Relaxed structures from a DFT study of these cases:
- an O vacancy with added 2 H near the interface of Si4O5N2 on Si(001)
- an O vacancy near the interface of Si4O5N2 on Si(001)

They can include metastable forms and reference structures, such as a clean host or a free molecule. Learned potentials proposed many of the starting structures, and made any amorphous part.

A periodic cell (H8N22O53Si154, charge +2), relaxed in r2SCAN:
237
Lattice="11.5491 0 0 0 11.5491 0 -0.5436 -0.5228 28.8671" pbc="T T T"
O 10.892 7.314 0.185
O 3.302 11.333 0.337
O 0.395 11.356 0.308
Si 10.303 11.41 0.533
Si 9.281 3.852 0.592
O 5.148 6.034 0.598
Si 2.199 3.576 0.713
Si 4.565 7.542 0.667
Si 4.941 11.27 0.654
Si 5.199 3.297 0.856
Si 9.452 7.458 1.038
Si 2.267 7.592 1.032
Si 1.844 11.357 1.134
Si 9.557 1.789 1.814
O 5.566 8.082 1.833
Si 5.477 5.253 2.047
Si 9.551 9.585 1.989
Si 1.791 5.539 2.05
Si 5.49 1.466 2.151
Si 9.376 5.52 2.245
Si 1.838 1.825 2.253
Si 5.539 9.669 2.296
Si 1.817 9.428 2.389
Si 7.591 1.718 3.265
Si 11.348 1.854 3.413
Si 7.39 5.611 3.425
Si 11.4 5.56 3.437
Si 7.616 9.657 3.403
Si 3.656 5.566 3.513
Si 11.342 9.451 3.527
Si 3.7 1.722 3.64
Si 3.692 9.565 3.742
Si 7.504 3.647 4.723
Si 7.505 7.612 4.705
Si 7.591 -0.061 4.822
Si 11.359 7.494 4.817
Si 11.367 11.445 4.784
Si 3.706 3.686 4.91
Si 11.376 3.697 4.851
Si 3.707 7.513 4.874
Si 3.652 11.444 5.053
Si 9.412 7.526 6.134
Si 9.486 -0.11 6.191
Si 1.746 3.672 6.212
Si 5.657 3.666 6.195
Si 9.417 3.694 6.151
Si 1.744 7.522 6.177
Si 5.651 7.551 6.176
Si 1.676 11.427 6.246
Si 5.669 11.427 6.216
Si 5.663 5.613 7.526
Si 9.424 5.617 7.526
Si 1.725 9.461 7.518
Si 5.637 9.478 7.531
Si 9.457 9.472 7.499
Si 1.733 1.779 7.59
Si 5.642 1.773 7.576
Si 9.465 1.792 7.559
Si 1.748 5.606 7.55
Si 3.673 9.482 8.839
Si 3.692 1.767 8.885
Si 7.55 1.759 8.927
Si 11.38 1.772 8.936
Si 3.707 5.598 8.865
Si 7.54 5.614 8.929
Si 11.363 5.612 8.899
Si 7.551 9.481 8.89
Si 11.376 9.469 8.88
Si 3.686 -0.158 10.214
Si 3.699 3.673 10.249
Si -0.156 7.565 10.237
Si 3.685 7.551 10.18
Si 7.545 7.567 10.247
Si -0.15 -0.174 10.276
Si 7.542 -0.165 10.289
Si -0.16 3.683 10.273
Si 7.53 3.674 10.267
Si 1.81 -0.156 11.615
Si 5.569 -0.167 11.603
Si 9.48 -0.181 11.638
Si 9.455 3.631 11.594
Si 1.781 3.672 11.62
Si 5.609 3.665 11.626
Si 1.792 7.548 11.577
Si 5.584 7.588 11.55
Si 9.479 7.584 11.585
Si 9.515 5.601 12.811
Si 1.812 5.62 12.932
Si 5.603 5.663 12.866
Si 1.772 1.749 13.014
Si 5.574 1.723 12.998
Si 9.45 1.732 13.007
Si 1.867 9.463 12.957
Si 5.553 9.472 12.97
Si 9.449 9.466 13.021
Si 7.596 5.666 14.076
Si -0.163 5.542 14.205
Si -0.064 9.44 14.242
Si 7.501 1.609 14.346
Si 3.742 5.672 14.299
Si 7.44 9.456 14.334
Si -0.17 1.725 14.372
Si 3.678 1.815 14.422
Si 3.717 9.434 14.474
Si 7.483 3.705 15.32
Si -0.078 7.469 15.499
Si 7.612 7.476 15.565
Si -0.269 -0.256 15.689
Si -0.011 3.678 15.701
Si 3.751 3.808 15.744
Si 3.665 -0.121 15.784
Si 7.438 -0.267 15.875
Si 3.813 7.473 15.861
Si 9.407 4.125 16.48
Si 9.576 8.081 16.702
Si 5.802 4.399 16.781
Si 5.869 6.773 16.946
Si 1.739 6.948 16.887
Si 9.432 10.451 16.907
Si 1.627 0.147 16.957
Si 1.851 4.443 17.015
H 1.627 1.638 17.145
Si 5.471 -0.132 17.299
N 9.179 5.335 17.504
O 8.153 2.014 17.768
H 8.601 1.205 18.047
O 1.387 7.888 18.249
O 5.229 10.033 18.214
O 6.218 3.81 18.294
N 9.752 7.813 18.43
N 5.533 1.212 18.506
O 2.014 3.745 18.525
O 6.276 7.039 18.52
O 9.52 10.49 18.622
Si 6.823 2.371 18.659
Si 9.666 6.136 18.839
Si 1.794 -0.013 19.278
O 11.113 5.603 19.431
Si 9.325 9.079 19.475
Si 4.391 9.919 19.6
N 3.452 -0.141 19.688
Si 1.837 8.24 19.726
O 3.404 8.627 19.72
Si 4.465 1.27 19.866
Si 7.128 7.152 19.895
N 1.021 1.564 19.979
Si 1.965 3.161 20.01
N 7.744 8.791 20.042
N 8.509 6.086 20.114
O 7.323 2.302 20.192
N 1.263 9.973 20.302
N 3.45 2.544 20.597
Si 11.103 1.48 20.716
Si 0.357 5.723 20.826
O 1.359 7.073 20.751
O 10.322 9.097 20.833
H 6.131 6.928 20.945
O 5.373 9.798 20.863
O 7.547 -0.235 20.975
O 1.253 4.311 20.958
H 1.996 10.11 21.015
O 10.611 0.04 21.085
O 10.108 2.604 21.15
Si 6.973 9.809 21.161
N 5.273 1.135 21.424
Si 6.957 1.226 21.363
Si -0.174 10.169 21.371
Si 8.972 5.766 21.719
H 2.761 0.633 22.142
Si 3.811 1.665 22.148
N 10.708 5.891 22.053
O 8.493 4.291 22.237
Si 9.069 2.829 22.479
O 7.842 1.784 22.599
O 8.084 6.813 22.558
O 7.258 9.328 22.68
O 0.566 10.384 22.768
O 5.602 7.458 23.397
Si 7.184 7.862 23.379
O 3.896 2.1 23.702
O 10.032 2.571 23.719
H 1.197 4.721 23.794
Si 10.933 6.196 23.755
O 10.808 7.796 24.066
H 6.977 4.495 24.302
N 0.83 5.49 24.34
Si 0.984 10.946 24.299
O 2.482 -0.008 24.438
O 3.185 8.134 24.366
O 9.605 5.589 24.472
O -0.014 0.632 24.564
Si 4.666 7.542 24.724
Si 3.564 1.09 24.995
Si 10.437 1.721 25.046
N 7.809 7.781 24.963
N 7.067 4.989 25.179
N 0.839 9.533 25.211
O 4.902 0.314 25.445
O 4.559 6.053 25.393
Si 8.344 6.114 25.36
Si 10.864 8.781 25.373
O 9.764 9.959 25.42
Si 2.17 8.536 25.595
O 9.185 0.949 25.691
N 5.345 8.649 25.847
O 11.039 2.8 26.047
Si 1.324 5.577 26.005
N 7.247 10.574 26.047
Si 7.023 8.854 26.083
O 2.995 1.988 26.197
Si 5.695 5.174 26.195
O 1.772 7.11 26.241
Si 8.871 11.02 26.29
O 2.455 4.502 26.428
Si 5.917 -0.051 26.69
O 10.824 7.923 26.725
O 2.937 9.425 26.685
N 5.074 3.697 26.816
N -0.019 5.282 27.039
N 8.833 6.163 26.977
Si 3.383 3.33 27.074
Si 4.43 9.132 27.209
O 6.484 1.329 27.315
Si -0.39 3.648 27.418
O 6.262 6.066 27.433
Si 10.422 6.524 27.457
O 7.424 8.4 27.593
N 5.087 10.566 27.904
O 9.215 10.969 27.865
Si 6.067 2.78 27.953
Si 7.594 6.811 27.992
O 4.342 7.904 28.23
O 0.724 2.862 28.257
O 9.873 3.618 28.347
O 7.423 3.478 28.487
H 1.197 7.307 28.545
N 3.186 3.016 28.776

A periodic cell (H8N22O53Si154, charge +2), relaxed in r2SCAN:
237
Lattice="11.5491 0 0 0 11.5491 0 -0.5436 -0.5228 28.8671" pbc="T T T"
O 10.912 7.329 0.17
O 3.308 11.321 0.323
O 0.4 11.352 0.307
Si 10.308 11.404 0.533
Si 9.3 3.853 0.575
O 5.151 6.03 0.582
Si 4.572 7.541 0.646
Si 4.949 11.262 0.635
Si 2.225 3.572 0.696
Si 5.214 3.293 0.834
Si 9.47 7.458 1.021
Si 2.277 7.59 1.021
Si 1.852 11.353 1.125
Si 9.566 1.791 1.808
O 5.579 8.082 1.808
Si 5.481 5.25 2.032
Si 1.806 5.535 2.04
Si 9.554 9.58 1.986
Si 5.495 1.463 2.136
Si 1.851 1.824 2.242
Si 9.384 5.519 2.234
Si 5.544 9.664 2.282
Si 1.821 9.423 2.381
Si 7.593 1.717 3.259
Si 11.358 1.855 3.406
Si 7.394 5.608 3.416
Si 11.409 5.555 3.429
Si 7.616 9.651 3.399
Si 3.664 5.564 3.509
Si 11.346 9.447 3.522
Si 3.709 1.717 3.634
Si 3.697 9.558 3.732
Si 7.5 3.646 4.723
Si 7.5 7.607 4.705
Si 7.587 -0.066 4.818
Si 11.359 7.49 4.813
Si 11.367 11.444 4.777
Si 3.706 3.682 4.907
Si 11.379 3.695 4.851
Si 3.706 7.51 4.872
Si 3.65 11.437 5.046
Si 9.409 7.523 6.131
Si 1.748 3.672 6.218
Si 5.65 3.662 6.202
Si 9.415 3.692 6.151
Si 1.74 7.523 6.177
Si 5.644 7.547 6.182
Si 1.672 11.425 6.241
Si 5.663 11.418 6.216
Si 9.483 11.435 6.186
Si 5.65 5.61 7.537
Si 9.418 5.617 7.528
Si 1.711 9.465 7.52
Si 5.621 9.473 7.542
Si 9.447 9.469 7.498
Si 1.726 1.773 7.593
Si 5.628 1.76 7.58
Si 9.456 1.786 7.558
Si 1.743 5.612 7.556
Si 3.679 1.745 8.898
Si 7.538 1.75 8.927
Si 11.368 1.77 8.939
Si 3.693 5.607 8.886
Si 7.532 5.613 8.932
Si 11.357 5.615 8.904
Si 3.649 9.483 8.852
Si 7.541 9.477 8.894
Si 11.361 9.47 8.887
Si 3.676 3.661 10.243
Si -0.169 7.567 10.247
Si 3.657 7.566 10.211
Si -0.171 -0.173 10.286
Si 3.656 -0.174 10.254
Si 7.522 -0.17 10.296
Si -0.172 3.683 10.276
Si 7.521 3.667 10.261
Si 7.529 7.565 10.256
Si 5.558 -0.168 11.629
Si 9.457 -0.171 11.649
Si 1.765 3.642 11.626
Si 9.441 3.631 11.596
Si 5.59 3.676 11.604
Si 1.758 7.529 11.618
Si 5.568 7.628 11.566
Si 9.463 7.573 11.594
Si 1.765 -0.181 11.66
Si 9.486 5.593 12.83
Si 5.542 5.68 12.828
Si 1.764 5.571 12.949
Si 9.443 1.74 13.024
Si 5.542 1.75 12.985
Si 1.825 9.437 13.023
Si 5.569 9.495 13.042
Si 9.445 9.466 13.018
Si 1.736 1.733 13.051
Si 7.519 5.74 14.027
Si -0.206 5.417 14.234
Si 7.471 1.736 14.325
Si 3.706 5.667 14.292
Si -0.134 9.349 14.304
Si -0.207 1.691 14.437
Si 3.666 1.812 14.423
Si 7.507 9.542 14.394
Si 3.702 9.453 14.511
Si 7.347 3.841 15.306
Si -0.106 7.348 15.506
Si 7.513 7.528 15.56
Si 3.636 3.804 15.733
Si -0.165 11.198 15.73
Si 3.708 -0.096 15.813
Si -0.245 3.604 15.835
Si 7.484 -0.114 15.872
Si 3.745 7.471 15.856
Si 9.49 7.123 16.726
Si 9.104 3.903 16.751
Si 5.638 4.436 16.812
Si 5.78 6.791 16.942
Si 1.704 6.885 16.912
Si 1.699 0.197 17.011
H 1.612 1.691 17.032
Si 1.732 4.388 17.029
Si 9.513 -0.132 17.104
Si 5.563 -0.039 17.297
N 9.311 5.486 17.406
O 8.397 2.822 17.849
H 9.814 1.067 17.926
O 1.392 7.838 18.234
O 5.392 10.124 18.229
N 5.714 1.342 18.429
O 6.075 3.955 18.372
N 9.779 7.726 18.383
O 2.043 3.728 18.53
O 6.289 6.996 18.503
Si 6.962 2.619 18.611
O 9.269 10.419 18.667
Si 9.723 6.068 18.93
Si 1.875 -0.065 19.33
H 8.762 11 19.287
O 11.157 5.519 19.458
Si 9.337 8.885 19.492
N 3.578 -0.074 19.601
O 3.43 8.695 19.576
Si 4.447 9.96 19.558
Si 1.829 8.379 19.679
Si 4.588 1.34 19.78
Si 7.105 7.032 19.898
N 1.13 1.571 20.024
Si 2.051 3.167 20.03
N 1.186 10.005 20.039
O 7.491 2.297 20.11
N 8.517 5.967 20.117
N 7.762 8.651 20.068
N 3.567 2.573 20.572
Si -0.37 1.475 20.673
O 1.353 7.159 20.71
O 7.618 -0.304 20.772
Si 0.447 5.758 20.834
O 10.348 9.075 20.785
O 5.408 9.755 20.842
O 10.618 0.024 20.894
H 6.114 6.761 20.937
O 1.371 4.362 20.966
Si 7 9.753 21.119
Si 7.08 1.191 21.235
O 10.23 2.614 21.175
Si -0.064 10.178 21.194
N 5.407 1.147 21.332
Si 9.01 5.713 21.747
N 10.748 5.881 22.04
H 2.931 0.568 22.065
Si 3.936 1.636 22.086
O 8.523 4.238 22.249
O 7.981 1.662 22.492
Si 9.146 2.784 22.461
O 8.108 6.803 22.521
O 7.316 9.342 22.65
O 0.559 10.443 22.653
O 5.647 7.473 23.367
Si 7.23 7.869 23.357
O 3.998 2.069 23.645
O 10.046 2.574 23.747
Si 10.962 6.194 23.742
H 1.196 4.692 23.793
O 10.816 7.786 24.056
Si 1.003 10.947 24.186
H 7.025 4.471 24.304
N 0.855 5.484 24.324
O 3.226 8.127 24.323
O 2.497 0.011 24.358
O 9.621 5.581 24.437
O 0.006 0.619 24.534
Si 4.702 7.541 24.692
Si 3.595 1.081 24.934
N 7.842 7.783 24.942
Si 10.476 1.706 25.05
N 0.871 9.533 25.115
N 7.1 4.987 25.168
Si 8.375 6.114 25.342
Si 10.899 8.79 25.345
O 4.91 0.286 25.427
O 4.597 6.05 25.359
O 9.79 9.957 25.421
Si 2.198 8.544 25.533
O 9.223 0.945 25.711
N 5.37 8.641 25.828
O -0.47 2.793 26.045
Si 1.352 5.584 25.987
N 7.268 10.573 26.031
O 3.027 2.003 26.125
Si 7.047 8.854 26.064
Si 5.723 5.173 26.175
O 1.799 7.122 26.198
Si 8.893 11.014 26.289
O 2.482 4.511 26.416
O 2.956 9.432 26.633
Si 5.929 -0.061 26.669
O 10.873 7.939 26.708
N 5.099 3.698 26.797
Si 3.407 3.323 27.037
N 0.009 5.292 27.025
N 8.868 6.178 26.956
Si 4.439 9.127 27.179
O 6.49 1.323 27.294
Si -0.367 3.657 27.407
O 6.289 6.064 27.416
Si 10.457 6.542 27.44
O 7.447 8.4 27.573
Si 6.087 2.776 27.932
N 5.098 10.556 27.887
O 9.215 10.953 27.87
Si 7.622 6.812 27.971
O 4.336 7.899 28.203
O 0.739 2.866 28.253
O 9.895 3.634 28.338
O 7.446 3.468 28.464
H 1.215 7.303 28.53
N 3.205 2.999 28.742

A periodic cell (H8N22O53Si154, charge +1, net moment 1 μB), relaxed in r2SCAN:
237
Lattice="11.5491 0 0 0 11.5491 0 -0.5436 -0.5228 28.8671" pbc="T T T"
O 10.899 7.376 0.168
O 3.287 11.315 0.32
O 0.38 11.351 0.312
Si 10.287 11.394 0.535
Si 9.286 3.867 0.599
O 5.135 6.036 0.584
Si 4.558 7.549 0.634
Si 4.931 11.262 0.619
Si 2.237 3.582 0.702
Si 5.227 3.307 0.831
Si 9.454 7.469 1.015
Si 2.265 7.593 1.025
Si 1.834 11.354 1.125
Si 9.557 1.791 1.807
O 5.584 8.097 1.776
Si 5.471 5.262 2.035
Si 1.797 5.539 2.048
Si 9.537 9.581 2
Si 5.487 1.466 2.123
Si 1.844 1.827 2.239
Si 9.353 5.537 2.247
Si 5.533 9.671 2.272
Si 1.807 9.425 2.384
Si 7.582 1.717 3.258
Si 11.35 1.852 3.405
Si 7.373 5.624 3.433
Si 11.391 5.554 3.429
Si 7.599 9.656 3.406
Si 3.654 5.567 3.515
Si 11.334 9.444 3.529
Si 3.704 1.715 3.628
Si 3.69 9.555 3.728
Si 7.49 3.647 4.723
Si 7.486 7.617 4.72
Si 7.578 -0.061 4.823
Si 11.35 7.487 4.818
Si 11.36 11.443 4.781
Si 3.699 3.678 4.906
Si 11.369 3.693 4.851
Si 3.699 7.512 4.878
Si 3.648 11.435 5.044
Si 9.401 7.522 6.138
Si 1.74 3.666 6.217
Si 5.642 3.658 6.205
Si 9.406 3.689 6.153
Si 1.732 7.519 6.182
Si 5.634 7.55 6.195
Si 1.669 11.421 6.241
Si 5.656 11.417 6.222
Si 9.476 11.433 6.19
Si 5.645 5.606 7.54
Si 9.412 5.612 7.532
Si 1.707 9.461 7.524
Si 9.442 9.468 7.506
Si 1.721 1.768 7.595
Si 5.623 1.758 7.587
Si 9.45 1.783 7.564
Si 1.739 5.605 7.558
Si 5.615 9.474 7.553
Si 3.674 1.739 8.904
Si 7.534 1.744 8.935
Si 11.365 1.763 8.944
Si 3.69 5.597 8.888
Si 7.527 5.606 8.938
Si 11.353 5.607 8.908
Si 3.644 9.477 8.86
Si 7.537 9.472 8.905
Si 11.358 9.465 8.894
Si 3.676 3.655 10.248
Si 3.654 7.554 10.212
Si -0.172 -0.179 10.294
Si 3.654 -0.18 10.262
Si 7.52 -0.176 10.308
Si -0.173 3.675 10.281
Si 7.519 3.662 10.272
Si -0.17 7.558 10.252
Si 7.526 7.556 10.263
Si 5.555 -0.177 11.639
Si 1.767 3.635 11.629
Si 9.441 3.621 11.605
Si 5.588 3.663 11.616
Si 1.76 7.518 11.622
Si 5.562 7.612 11.57
Si 9.463 7.562 11.6
Si 1.765 -0.189 11.669
Si 9.458 -0.18 11.659
Si 9.492 5.582 12.839
Si 5.537 5.667 12.839
Si 5.544 1.738 13.002
Si 9.449 1.731 13.036
Si 1.766 5.561 12.957
Si 1.829 9.423 13.028
Si 5.561 9.477 13.044
Si 9.448 9.453 13.025
Si 1.743 1.73 13.054
Si 7.52 5.717 14.03
Si -0.199 5.405 14.248
Si 7.477 1.707 14.34
Si 3.703 5.655 14.307
Si -0.126 9.341 14.309
Si -0.191 1.681 14.438
Si 3.665 1.8 14.439
Si 7.499 9.516 14.389
Si 3.703 9.446 14.526
Si 7.356 3.818 15.31
Si -0.099 7.339 15.516
Si 7.516 7.503 15.56
Si -0.153 11.197 15.719
Si 3.694 -0.104 15.834
Si -0.23 3.59 15.848
Si 3.637 3.795 15.751
Si 7.472 -0.16 15.875
Si 3.74 7.459 15.87
Si 9.494 7.101 16.731
Si 9.117 3.879 16.755
Si 5.651 4.412 16.822
Si 5.781 6.771 16.944
Si 1.699 6.889 16.948
H 1.611 1.667 17.012
Si 9.512 -0.177 17.076
Si 1.692 0.171 17.052
Si 1.74 4.377 17.07
Si 5.56 -0.053 17.311
N 9.319 5.463 17.404
H 9.801 1.065 17.836
O 8.4 2.801 17.834
O 1.386 7.866 18.25
O 5.382 10.102 18.218
N 5.733 1.326 18.434
O 6.094 3.932 18.373
N 9.77 7.701 18.379
O 6.294 6.976 18.498
Si 6.983 2.592 18.624
O 2.055 3.714 18.553
O 9.481 10.404 18.611
Si 9.724 6.051 18.934
H 9.813 11.045 19.346
Si 1.885 -0.011 19.396
O 11.159 5.508 19.46
Si 9.348 8.904 19.457
N 3.602 -0.068 19.606
O 3.431 8.692 19.583
Si 4.447 9.959 19.563
Si 1.826 8.399 19.709
Si 4.615 1.339 19.799
Si 7.122 7.046 19.887
N 7.772 8.668 20.023
N 1.172 1.546 20.062
Si 10.998 1.618 20.149
O 7.522 2.281 20.116
Si 2.046 3.111 20.056
N 8.513 5.96 20.115
N 1.22 10.024 20.089
O 10.586 0.05 20.514
N 3.6 2.581 20.582
O 1.355 7.152 20.711
O 7.628 -0.312 20.84
Si 0.462 5.739 20.835
O 10.341 9.127 20.76
O 5.421 9.744 20.833
H 6.131 6.802 20.933
O 1.388 4.358 20.964
Si 7.018 9.757 21.104
Si -0.113 10.299 21.125
N 5.441 1.163 21.347
Si 7.118 1.183 21.259
O 10.363 2.536 21.315
Si 9.013 5.675 21.739
N 10.751 5.875 22.036
H 2.988 0.556 22.075
Si 3.964 1.648 22.087
O 8.56 4.199 22.229
O 8.019 1.656 22.511
Si 9.221 2.749 22.464
O 8.103 6.75 22.534
O 7.321 9.293 22.628
O 0.381 10.648 22.624
Si 7.223 7.834 23.338
O 5.637 7.445 23.356
O 3.999 2.094 23.65
Si 10.953 6.184 23.733
H 1.163 4.665 23.808
O 9.978 2.628 23.856
O 10.795 7.775 24.055
Si 0.931 11.023 24.159
O 2.441 0.061 24.331
H 7.069 4.407 24.346
N 0.848 5.476 24.325
O 3.218 8.125 24.285
O 9.624 5.573 24.45
O -0.026 0.66 24.676
Si 4.687 7.531 24.671
Si 3.56 1.102 24.916
N 7.819 7.771 24.935
N 0.849 9.553 25.029
Si 10.415 1.742 25.121
N 7.102 4.981 25.176
Si 8.375 6.112 25.337
Si 10.884 8.807 25.315
O 4.859 0.278 25.421
O 4.587 6.047 25.357
O 9.764 9.967 25.41
Si 2.175 8.57 25.471
O 9.169 0.956 25.776
N 5.344 8.634 25.812
Si 1.346 5.606 25.981
Si 7.021 8.846 26.046
N 7.236 10.567 26.021
O 3.01 2.025 26.121
O 10.986 2.827 26.137
Si 5.72 5.174 26.168
O 1.776 7.154 26.158
Si 8.861 11.006 26.295
O 2.48 4.542 26.437
Si 5.892 -0.068 26.649
O 2.928 9.453 26.584
O 10.869 7.981 26.7
N 5.095 3.702 26.796
Si 3.4 3.337 27.034
N 0.015 5.335 27.043
N 8.869 6.199 26.955
Si 4.4 9.127 27.15
O 6.449 1.31 27.288
O 6.282 6.062 27.417
Si 10.454 6.586 27.435
Si -0.375 3.712 27.458
O 7.418 8.404 27.563
Si 6.091 2.776 27.918
N 5.066 10.546 27.872
O 9.181 10.904 27.879
Si 7.612 6.822 27.96
O 4.279 7.9 28.178
O 0.75 2.899 28.26
O 7.483 3.433 28.416
O 9.943 3.743 28.466
H 1.212 7.306 28.531
N 3.214 3.005 28.745

A periodic cell (H8N22O53Si154, charge +2), relaxed in r2SCAN:
237
Lattice="11.5491 0 0 0 11.5491 0 -0.5436 -0.5228 28.8671" pbc="T T T"
O 10.909 7.312 0.16
O 0.402 11.349 0.309
O 3.304 11.318 0.33
Si 9.299 3.834 0.541
Si 10.31 11.401 0.535
O 5.141 6.025 0.585
Si 4.945 11.26 0.643
Si 2.2 3.572 0.719
Si 4.567 7.538 0.651
Si 5.181 3.281 0.843
Si 9.473 7.453 1.023
Si 2.273 7.584 1.027
Si 1.85 11.35 1.134
Si 9.566 1.787 1.807
O 5.577 8.075 1.81
Si 5.476 5.24 2.031
Si 9.56 9.574 1.988
Si 5.487 1.457 2.148
Si 1.807 5.534 2.059
Si 9.406 5.501 2.212
Si 1.847 1.817 2.258
Si 5.546 9.658 2.285
Si 1.821 9.418 2.386
Si 7.592 1.711 3.261
Si 11.353 1.848 3.415
Si 11.411 5.549 3.439
Si 7.408 5.589 3.397
Si 7.62 9.641 3.399
Si 3.669 5.559 3.519
Si 11.348 9.441 3.529
Si 3.705 1.71 3.648
Si 3.699 9.552 3.737
Si 7.503 3.639 4.725
Si 7.508 7.591 4.696
Si 7.588 -0.075 4.819
Si 11.36 7.484 4.821
Si 11.366 11.437 4.786
Si 3.707 3.677 4.918
Si 11.38 3.689 4.861
Si 3.709 7.505 4.88
Si 3.65 11.428 5.056
Si 9.41 7.516 6.134
Si 1.75 3.666 6.23
Si 5.654 3.657 6.208
Si 9.416 3.686 6.158
Si 1.742 7.516 6.186
Si 5.653 7.539 6.18
Si 5.666 11.41 6.221
Si 9.481 11.427 6.192
Si 1.672 11.418 6.251
Si 5.655 5.607 7.542
Si 9.42 5.612 7.534
Si 1.712 9.456 7.53
Si 5.627 9.463 7.545
Si 9.447 9.461 7.503
Si 1.729 1.765 7.604
Si 5.632 1.753 7.585
Si 9.458 1.778 7.563
Si 1.747 5.607 7.57
Si 3.684 1.737 8.907
Si 7.542 1.742 8.933
Si 11.368 1.762 8.947
Si 3.702 5.606 8.898
Si 7.535 5.61 8.939
Si 11.356 5.61 8.915
Si 3.655 9.474 8.859
Si 7.544 9.47 8.902
Si 11.36 9.463 8.895
Si 3.688 3.657 10.249
Si 3.663 7.565 10.229
Si -0.173 -0.18 10.295
Si 3.663 -0.185 10.263
Si 7.527 -0.179 10.304
Si -0.173 3.676 10.283
Si 7.525 3.662 10.264
Si -0.171 7.562 10.26
Si 7.533 7.561 10.267
Si 5.567 -0.181 11.639
Si 1.772 3.641 11.621
Si 9.438 3.624 11.605
Si 5.602 3.663 11.614
Si 1.757 7.529 11.63
Si 5.579 7.625 11.586
Si 9.463 7.574 11.611
Si 1.767 -0.188 11.664
Si 9.457 -0.178 11.663
Si 9.483 5.587 12.836
Si 5.553 5.667 12.835
Si 1.744 1.736 13.039
Si 5.566 1.734 12.996
Si 9.435 1.735 13.035
Si 1.762 5.566 12.952
Si 1.816 9.437 13.04
Si 9.445 9.465 13.043
Si 5.594 9.492 13.069
Si 7.524 5.725 14.046
Si -0.209 5.418 14.24
Si 3.709 5.651 14.286
Si -0.139 9.373 14.339
Si -0.194 1.702 14.413
Si 7.477 1.695 14.368
Si 3.675 1.806 14.41
Si 3.707 9.444 14.508
Si 7.525 9.55 14.45
Si 7.339 3.815 15.31
Si -0.121 7.35 15.516
Si 7.529 7.511 15.581
Si 3.636 3.789 15.73
Si -0.223 11.259 15.732
Si 3.736 -0.101 15.798
Si -0.263 3.595 15.831
Si 3.758 7.457 15.842
Si 7.54 -0.121 15.975
Si 9.08 3.857 16.77
Si 5.634 4.419 16.814
Si 9.493 7.08 16.765
Si 1.705 0.231 16.928
Si 1.715 6.846 16.864
Si 5.783 6.774 16.947
H 1.649 1.726 17.007
Si 1.72 4.367 17.011
Si 9.566 -0.162 17.292
Si 5.558 -0.06 17.322
N 9.288 5.435 17.427
O 8.367 2.777 17.869
H 9.924 1.071 18.083
O 1.444 7.784 18.231
O 5.291 10.104 18.244
O 6.049 3.927 18.372
N 9.772 7.651 18.424
N 5.677 1.315 18.468
O 2.018 3.757 18.541
O 6.257 6.989 18.517
O 9.601 10.282 18.531
Si 6.934 2.594 18.641
Si 9.676 6.018 18.959
H 0.349 9.876 19.074
Si 1.875 0.053 19.241
Si 9.338 8.945 19.409
O 11.109 5.448 19.487
Si 4.418 9.967 19.615
N 3.521 -0.08 19.667
Si 1.852 8.243 19.689
O 3.388 8.704 19.739
Si 4.561 1.341 19.818
Si 7.102 7.082 19.895
N 1.021 9.977 19.851
N 1.072 1.575 19.983
Si 2.012 3.17 20.027
N 7.763 8.704 20.01
N 8.46 5.954 20.138
O 7.426 2.321 20.159
Si 11.098 1.464 20.604
N 3.516 2.571 20.581
O 1.326 7.097 20.73
O 10.328 9.043 20.788
O 7.588 -0.274 20.861
Si 0.388 5.698 20.86
O 5.411 9.774 20.862
O 10.609 0.018 20.98
O 1.329 4.326 20.998
H 6.113 6.875 20.952
O 10.167 2.6 21.141
Si 7.019 9.776 21.111
Si -0.144 10.154 21.233
Si 7.04 1.199 21.282
N 5.357 1.163 21.371
Si 8.963 5.701 21.757
H 2.858 0.612 22.096
Si 3.886 1.656 22.113
N 10.705 5.86 22.055
O 8.496 4.231 22.275
O 7.935 1.686 22.542
Si 9.12 2.777 22.465
O 8.084 6.784 22.551
O 7.322 9.316 22.635
O 0.703 10.355 22.574
O 5.626 7.472 23.377
Si 7.209 7.865 23.363
O 3.958 2.085 23.672
O 10.063 2.571 23.725
H 1.133 4.653 23.805
Si 10.931 6.182 23.751
O 10.793 7.78 24.04
Si 1.031 10.907 24.153
H 7 4.462 24.318
N 0.834 5.474 24.316
O 3.21 8.119 24.329
O 2.506 -0.012 24.374
O -0.015 0.561 24.407
O 9.602 5.573 24.464
Si 4.689 7.54 24.704
Si 3.588 1.078 24.954
Si 10.507 1.673 25.004
N 7.819 7.781 24.951
N 0.859 9.511 25.096
N 7.074 4.983 25.18
Si 10.883 8.772 25.338
O 4.914 0.297 25.431
O 4.576 6.053 25.377
Si 8.347 6.111 25.352
O 9.78 9.941 25.422
Si 2.182 8.522 25.54
O 9.258 0.93 25.693
N 5.354 8.649 25.833
O -0.373 2.722 26.006
Si 1.327 5.562 25.982
N 7.266 10.576 26.039
Si 7.033 8.856 26.073
O 3.009 1.979 26.154
Si 5.701 5.171 26.191
O 1.778 7.099 26.197
Si 8.896 11.011 26.288
O 2.455 4.488 26.411
O 2.931 9.415 26.642
Si 5.927 -0.056 26.679
O 10.864 7.908 26.691
N 5.074 3.695 26.809
Si 3.384 3.313 27.05
N -0.024 5.254 27.009
N 8.843 6.173 26.965
Si 4.422 9.13 27.185
O 6.491 1.328 27.305
Si -0.384 3.607 27.369
O 6.271 6.066 27.427
Si 10.438 6.516 27.432
O 7.429 8.401 27.584
Si 6.058 2.772 27.949
N 5.084 10.561 27.888
O 9.221 10.954 27.868
Si 7.603 6.813 27.984
O 9.809 3.528 28.197
O 4.327 7.902 28.21
O 0.684 2.863 28.299
O 7.387 3.486 28.521
H 1.208 7.285 28.535
N 3.172 2.997 28.752
